formula & system & method & remark & result \\
\hline
short-circuited capacitor of tetragonal P4mm PbTiO$_{3}$(001) with Rh-terminated RhAl(001) electrodes & 16 cation planes thick, ending in TiO2 below and PbO above, CsCl-type RhAl strained to fit the film, abrupt single-domain model, polarized toward the top interface, planes counted from the interface that the polarization points away from & r2SCAN+rVV10 & not checked against measurements; the electrode is strained by up to 7.8% & DOS at the Fermi level in cation layer 7 2.4e-06 per eV per cation; DOS at the Fermi level in cation layer 8 2.7e-06 per eV per cation; DOS at the Fermi level in cation layer 9 2.3e-06 per eV per cation; DOS at the Fermi level in cation layer 10 2.4e-05 per eV per cation; DOS at the Fermi level in cation layer 11 4.4e-05 per eV per cation; DOS at the Fermi level in cation layer 12 0.00028 per eV per cation \\
short-circuited capacitor of tetragonal P4mm BaTiO$_{3}$(001) with TiN(001) electrodes & 16 cation planes thick, ending in TiO2 below and BaO above, rock-salt TiN strained to fit the film, abrupt single-domain model, polarized away from the top interface, planes counted from the interface that the polarization points away from & r2SCAN+rVV10 & not checked against measurements; the electrode is strained by up to 6.1% & DOS at the Fermi level in cation layer 7 0.0046 per eV per cation; DOS at the Fermi level in cation layer 8 0.33 per eV per cation; DOS at the Fermi level in cation layer 9 0.0046 per eV per cation; DOS at the Fermi level in cation layer 10 0.40 per eV per cation; DOS at the Fermi level in cation layer 11 0.0062 per eV per cation; DOS at the Fermi level in cation layer 12 0.55 per eV per cation \\
tetragonal BaTiO$_{3}$(001) thin film (space group P4mm) with platinum (001) top and bottom electrodes shorted together & 17 cation planes thick, ending in BaO, at -3% biaxial strain, fcc Pt strained to fit the film, single domain, planes counted from the interface that the polarization points away from & r2SCAN+rVV10 & not checked against measurements; an interface reacted & DOS at the Fermi level in cation layer 7 3.4e-07 per eV per cation; DOS at the Fermi level in cation layer 8 2.3e-06 per eV per cation; DOS at the Fermi level in cation layer 9 2.3e-08 per eV per cation; DOS at the Fermi level in cation layer 10 1.1e-06 per eV per cation; DOS at the Fermi level in cation layer 11 3.4e-08 per eV per cation; DOS at the Fermi level in cation layer 12 1.5e-05 per eV per cation \\
polar Pca2_1 Hf$_{0.5}$Zr$_{0.5}$O$_{2}$(001) slab between two RuAl(110) electrodes held at the same potential & 8 cation planes thick, ordered alloy, CsCl-type RuAl strained to fit the film, abrupt single-domain model, polarization counted from cubic fluorite, polarized from bottom to top, with one O moved from the film's outermost layer into the electrode at the top interface, one per 79 Å², neutral cell, planes counted from the interface that the polarization points away from & r2SCAN+rVV10 & not checked against measurements & DOS at the Fermi level in cation layer 7 0.0047 per eV per cation; DOS at the Fermi level in cation layer 8 0.095 per eV per cation \\
MFM capacitor at V = 0 (film: Pca21 Hf$_{0.5}$Zr$_{0.5}$O$_{2}$ (111), both electrodes: Ru (0001)) & 10 cation planes thick, ordered alloy, hcp Ru strained to fit the film, abrupt single-domain model, polarization counted from cubic fluorite, planes counted from the interface that the polarization points away from & r2SCAN+rVV10 & not checked against measurements & DOS at the Fermi level in cation layer 7 1.4e-05 per eV per cation; DOS at the Fermi level in cation layer 8 0.00034 per eV per cation; DOS at the Fermi level in cation layer 9 0.0062 per eV per cation; DOS at the Fermi level in cation layer 10 0.12 per eV per cation \\
a shorted capacitor of polar (Pca21) Hf0.5Zr0.5O2 (001) between Si-ended CoSi2(001) electrodes & 10 cation planes thick, ordered alloy, fluorite-type CoSi2 strained to fit the film, abrupt single-domain model, polarization counted from cubic fluorite, planes counted from the interface that the polarization points away from & r2SCAN+rVV10 & not checked against measurements; the electrode is strained by up to 5.1% & DOS at the Fermi level in cation layer 7 2.7e-05 per eV per cation; DOS at the Fermi level in cation layer 8 0.00037 per eV per cation; DOS at the Fermi level in cation layer 9 0.0048 per eV per cation; DOS at the Fermi level in cation layer 10 0.14 per eV per cation \\
tetragonal BaTiO$_{3}$(001) thin film (space group P4mm) with silver (001) top and bottom electrodes shorted together & 17 cation planes thick, ending in BaO, fcc Ag strained to fit the film, abrupt single-domain model, planes counted from the interface that the polarization points away from & r2SCAN+rVV10 & not checked against measurements & DOS at the Fermi level in cation layer 7 1.4e-07 per eV per cation; DOS at the Fermi level in cation layer 8 2.6e-06 per eV per cation; DOS at the Fermi level in cation layer 9 1.3e-08 per eV per cation; DOS at the Fermi level in cation layer 10 2.3e-06 per eV per cation; DOS at the Fermi level in cation layer 11 3.8e-08 per eV per cation; DOS at the Fermi level in cation layer 12 2.8e-05 per eV per cation \\
a shorted capacitor of tetragonal (P4mm) PbTiO3 (001) between Ir-ended IrAl(001) electrodes & 17 cation planes thick, ending in TiO2, CsCl-type IrAl strained to fit the film, abrupt single-domain model, planes counted from the interface that the polarization points away from & r2SCAN+rVV10 & not checked against measurements; the electrode is strained by up to 8.3% & DOS at the Fermi level in cation layer 7 1.6e-05 per eV per cation; DOS at the Fermi level in cation layer 8 1.2e-05 per eV per cation; DOS at the Fermi level in cation layer 9 0.00014 per eV per cation; DOS at the Fermi level in cation layer 10 0.00010 per eV per cation; DOS at the Fermi level in cation layer 11 0.0055 per eV per cation; DOS at the Fermi level in cation layer 12 0.00074 per eV per cation \\
a shorted capacitor of polar (Pca21) ZrO2 (001) between Rh(111) electrodes & 8 cation planes thick, fcc Rh strained to fit the film, abrupt single-domain model, polarization counted from cubic fluorite, planes counted from the interface that the polarization points away from & r2SCAN+rVV10 & not checked against measurements & DOS at the Fermi level in cation layer 7 0.0058 per eV per cation; DOS at the Fermi level in cation layer 8 0.072 per eV per cation \\
parallel-plate capacitor of wurtzite-type Al$_{0.67}$Sc$_{0.33}$N(0001) with both Rh(111) plates grounded & 8 cation layers thick, ordered alloy with zigzag minority-cation chains, fcc Rh strained to match the film, abrupt interfaces, single domain, layers numbered from the interface the polarization points away from & r2SCAN+rVV10 & not checked against measurements & DOS at the Fermi level in cation layer 7 0.011 per eV per cation; DOS at the Fermi level in cation layer 8 0.033 per eV per cation \\
shorted LaNiO$_{3}$(001)/KNbO$_{3}$(001)/LaNiO$_{3}$(001) MFM stack (tetragonal P4mm ferroelectric, LaO electrode termination) & 17 cation planes thick, ending in NbO2, cubic perovskite LaNiO3 strained to fit the film, abrupt single-domain model, planes counted from the interface that the polarization points away from & r2SCAN+rVV10 & not checked against measurements & DOS at the Fermi level in cation layer 7 0.30 per eV per cation; DOS at the Fermi level in cation layer 8 0.0055 per eV per cation; DOS at the Fermi level in cation layer 9 0.57 per eV per cation; DOS at the Fermi level in cation layer 10 0.0096 per eV per cation; DOS at the Fermi level in cation layer 11 0.86 per eV per cation; DOS at the Fermi level in cation layer 12 0.011 per eV per cation \\
capacitor stack at 0 V (film: wurtzite Al$_{0.67}$Sc$_{0.33}$N (0001), both electrodes: Re (0001)) & 8 cation planes thick, ordered alloy with zigzag chains of the rarer cation, hcp Re strained to fit the film, abrupt single-domain model, planes counted from the interface that the polarization points away from & r2SCAN+rVV10 & not checked against measurements & DOS at the Fermi level in cation layer 7 0.0098 per eV per cation; DOS at the Fermi level in cation layer 8 0.040 per eV per cation \\
a shorted capacitor of wurtzite Al0.86Sc0.14N (0001) between Pt(111) electrodes & 8 cation planes thick, ordered alloy with zigzag chains of the rarer cation, fcc Pt strained to fit the film, abrupt single-domain model, planes counted from the interface that the polarization points away from & r2SCAN+rVV10 & not checked against measurements & DOS at the Fermi level in cation layer 7 0.0058 per eV per cation; DOS at the Fermi level in cation layer 8 0.013 per eV per cation \\
capacitor at V = 0 (film: wurtzite GaN (0001), both electrodes: NiSi$_{2}$ (111) with Si termination) & 8 cation planes thick, fluorite-type NiSi2 strained to fit the film, abrupt single-domain model, planes counted from the interface that the polarization points away from & r2SCAN+rVV10 & not checked against measurements & DOS at the Fermi level in cation layer 7 0.0068 per eV per cation; DOS at the Fermi level in cation layer 8 0.043 per eV per cation \\
RuO$_{2}$/o-Hf$_{0.5}$Zr$_{0.5}$O$_{2}$/RuO$_{2}$ stack in short circuit ((001)-oriented Pca2_1 film, O-terminated (100) electrodes) & 8 cation planes thick, ordered alloy, rutile RuO2 strained to fit the film, abrupt single-domain model, polarization counted from cubic fluorite, polarized from bottom to top, with one O moved from the film's outermost layer into the electrode at the top interface, one per 79 Å², neutral cell, planes counted from the interface that the polarization points away from & r2SCAN+rVV10 & not checked against measurements; the moved atom left the layer that it was put in; the defect is spread over several sites; the film became distorted at an interface & DOS at the Fermi level in cation layer 7 0.0014 per eV per cation; DOS at the Fermi level in cation layer 8 0.026 per eV per cation \\
a shorted capacitor of wurtzite Al0.67Sc0.33N (0001) between Pt(111) electrodes & 8 cation planes thick, ordered alloy with zigzag chains of the rarer cation, fcc Pt strained to fit the film, abrupt single-domain model, with 1/3 N removed for each outermost cation at its top interface, polarized toward the top interface, planes counted from the interface that the polarization points away from & r2SCAN+rVV10 & not checked against measurements & DOS at the Fermi level in cation layer 7 0.0030 per eV per cation; DOS at the Fermi level in cation layer 8 0.039 per eV per cation \\
short-circuited Ir(001)/Hf$_{0.5}$Zr$_{0.5}$O$_{2}$(001)/Ir(001) capacitor with the film in the ferroelectric Pca2_1 phase & ordered alloy, 8 cation layers thick, Ir (fcc) strained to the film's in-plane lattice, single-domain state, abrupt interfaces, polarization zero at cubic fluorite, layer 1 on the negative bound-charge side & r2SCAN+rVV10 & not checked against measurements; the electrode is strained by up to 7.4%; an electrode reconstructed & DOS at the Fermi level in cation layer 7 0.0041 per eV per cation; DOS at the Fermi level in cation layer 8 0.068 per eV per cation \\
parallel-plate capacitor of wurtzite-type Al$_{0.67}$Sc$_{0.33}$N(0001) with both Al(111) plates grounded & 12 cation layers thick, ordered alloy with zigzag minority-cation chains, fcc Al strained to match the film, abrupt interfaces, single domain, layers numbered from the interface the polarization points away from & r2SCAN+rVV10 & not checked against measurements; an electrode reconstructed & DOS at the Fermi level in cation layer 7 5.4e-06 per eV per cation; DOS at the Fermi level in cation layer 8 2.9e-05 per eV per cation; DOS at the Fermi level in cation layer 9 0.00019 per eV per cation; DOS at the Fermi level in cation layer 10 0.0012 per eV per cation; DOS at the Fermi level in cation layer 11 0.0082 per eV per cation; DOS at the Fermi level in cation layer 12 0.067 per eV per cation \\
MFM capacitor at V = 0 (film: Pca21 Hf$_{0.5}$Zr$_{0.5}$O$_{2}$ (001), both electrodes: W (110)) & 8 cation planes thick, ordered alloy, at +1% biaxial strain, bcc W strained to fit the film, abrupt single-domain model, polarization counted from cubic fluorite, planes counted from the interface that the polarization points away from & r2SCAN+rVV10 & not checked against measurements & DOS at the Fermi level in cation layer 7 0.0093 per eV per cation; DOS at the Fermi level in cation layer 8 0.23 per eV per cation \\
short-circuited Ta(001)/Hf$_{0.5}$Zr$_{0.5}$O$_{2}$(001)/Ta(001) capacitor with the film in the ferroelectric Pca2_1 phase & 8 cation planes thick, ordered alloy, bcc Ta strained to fit the film, abrupt single-domain model, polarization counted from cubic fluorite, planes counted from the interface that the polarization points away from & r2SCAN+rVV10 & not checked against measurements & DOS at the Fermi level in cation layer 7 0.015 per eV per cation; DOS at the Fermi level in cation layer 8 0.27 per eV per cation \\
MFM capacitor at V = 0 (film: Pca21 ZrO$_{2}$ (001), both electrodes: Ag (111)) & 8 cation planes thick, fcc Ag strained to fit the film, abrupt single-domain model, polarization counted from cubic fluorite, planes counted from the interface that the polarization points away from & r2SCAN+rVV10 & not checked against measurements; the electrode is strained by up to 5.3% & DOS at the Fermi level in cation layer 7 0.0057 per eV per cation; DOS at the Fermi level in cation layer 8 0.090 per eV per cation \\
short-circuited capacitor of tetragonal P4mm BaTiO$_{3}$(001) with Rh-terminated RhAl(001) electrodes & ferroelectric thickness 17 cation layers, TiO$_{2}$ terminal planes, CsCl-structure RhAl contacts strained to match the film, ideally abrupt interfaces, one domain, first layer next to the electrode that P points away from & r2SCAN+rVV10 & not checked against measurements; the electrode is strained by up to 5.7% & DOS at the Fermi level in cation layer 7 0.0040 per eV per cation; DOS at the Fermi level in cation layer 8 0.00014 per eV per cation; DOS at the Fermi level in cation layer 9 0.017 per eV per cation; DOS at the Fermi level in cation layer 10 0.00048 per eV per cation; DOS at the Fermi level in cation layer 11 0.057 per eV per cation; DOS at the Fermi level in cation layer 12 0.0014 per eV per cation \\
a shorted capacitor of tetragonal (P4mm) PbTiO3 (001) between Pt(001) electrodes & 17 cation planes thick, ending in PbO, fcc Pt strained to fit the film, single domain, with Ba in place of all the outermost cations at its top interface, polarized toward the top interface, planes counted from the interface that the polarization points away from & r2SCAN+rVV10 & not checked against measurements & DOS at the Fermi level in cation layer 7 6.1e-06 per eV per cation; DOS at the Fermi level in cation layer 8 7.7e-06 per eV per cation; DOS at the Fermi level in cation layer 9 4.4e-07 per eV per cation; DOS at the Fermi level in cation layer 10 2.8e-06 per eV per cation; DOS at the Fermi level in cation layer 11 1.1e-06 per eV per cation; DOS at the Fermi level in cation layer 12 2.9e-05 per eV per cation \\
shorted metal-insulator-metal capacitor with MoSi$_{2}$(110) electrodes and a wurtzite GaN(0001) dielectric & 8 cation planes thick, tetragonal MoSi2 strained to fit the film, single domain, planes counted from the interface that the polarization points away from & r2SCAN+rVV10 & not checked against measurements; the electrode is strained by up to 5.8%; an electrode reconstructed; an interface reacted & DOS at the Fermi level in cation layer 7 0.020 per eV per cation; DOS at the Fermi level in cation layer 8 0.054 per eV per cation \\